Calculated properties

crystal, space group, system, functional, result
VPd3Cu2, -, "film with its surfaces parallel to the (101) planes, film thickness ca. 13 Å, Miller indices {301} referred to the underlying tetragonal lattice", DFT-PBEsol, average DOS within approximately ±0.2 eV of the Fermi level 0.759 states/eV per atom
InGaB2As4, P1, -, HISS, theoretical electronic band gap 1.14 eV